formula  system  method  remark  result
amorphous AlN  reaction Al-N + NH3 → Al-NH2 + H-N of one molecule with one Al-N bond, at one 1.84 Å bond picked as typical, with the attacked Al bonded to 4 N, and the leaving N to 4 Al at angles of 85°, 126° and 129° to the bond, at the transition state  r²SCAN+rVV10  a learned potential made the glass; other bonds change too; the attacked bond doesn't fully break  net Bader charge of the aluminum atom under attack 2.43 e; Bader charge on the leaving N atom -2.25 e; QTAIM charge of the molecule's N atom -1.54 e; QTAIM charge of the transferred H atom 0.43 e
amorphous Al2O3  reaction Al-O + H2O → Al-OH + H-O of one molecule with one Al-O bond, at one 1.78 Å bond picked as typical, with the attacked Al bonded to 5 O, and the leaving O to 3 Al at angles of 129° and 136° to the bond, before the molecule comes  r²SCAN+rVV10  a learned potential made the glass  net Bader charge of the aluminum atom under attack 2.51 e; Bader charge on the leaving O atom -1.66 e
Zr$_2$Al$_2$O$_7$ with an amorphous structure  reaction Al-O + HF → Al-F + H-O of one molecule with one Al-O bond, at one 1.85 Å bond picked as typical, with the attacked Al bonded to 6 O, and the leaving O to 2 Al and 1 Zr at angles of 111° and 114° to the bond, before the molecule comes  r²SCAN+rVV10  a learned potential made the glass  net Bader charge of the aluminum atom under attack 2.52 e; Bader charge on the leaving O atom -1.57 e
amorphous HfAl2O5  reaction Al-O + NH3 → Al-NH2 + H-O of one molecule with one Al-O bond, at one 1.82 Å bond picked as typical, with the attacked Al bonded to 5 O, and the leaving O to 3 Al at angles of 98° and 132° to the bond, before the molecule comes  r²SCAN+rVV10  a learned potential made the glass  net Bader charge of the aluminum atom under attack 2.52 e; Bader charge on the leaving O atom -1.66 e
amorphous Al2SiO5  reaction Al-O + H2O → Al-OH + H-O of one molecule with one Al-O bond, at one 1.7 Å bond picked for a low transition state and for a low product, with the attacked Al bonded to 4 O, and the leaving O to 2 Al at an angle of 126° to the bond, in the product  r²SCAN+rVV10  a learned potential made the glass; other bonds change too; the attacked bond doesn't fully break  net Bader charge of the aluminum atom under attack 2.52 e; Bader charge on the leaving O atom -1.51 e; QTAIM charge of the molecule's O atom -1.48 e; QTAIM charge of the transferred H atom 0.66 e
MgAl$_2$O$_4$ with an amorphous structure  reaction Al-O + H2O → Al-OH + H-O of one molecule with one Al-O bond, product side, one reacting bond of 1.83 Å picked for a low-energy TS, attacked Al centre bearing 4 O, departing O bearing 3 Al at 112° and 131° to the reacting bond  r²SCAN+rVV10  a learned potential made the glass; other bonds change too  net Bader charge of the aluminum atom under attack 2.51 e; Bader charge on the leaving O atom -1.55 e; QTAIM charge of the molecule's O atom -1.47 e; QTAIM charge of the transferred H atom 0.66 e
amorphous Al3O3N  reaction Al-O + H2O → Al-OH + H-O of one molecule with one Al-O bond, at one 1.79 Å bond picked as typical, with the attacked Al bonded to 2 O and 2 N, and the leaving O to 3 Al at angles of 89° and 131° to the bond, at the transition state  r²SCAN+rVV10  a learned potential made the glass; the attacked bond doesn't fully break  net Bader charge of the aluminum atom under attack 2.46 e; Bader charge on the leaving O atom -1.61 e; QTAIM charge of the molecule's O atom -1.43 e; QTAIM charge of the transferred H atom 0.63 e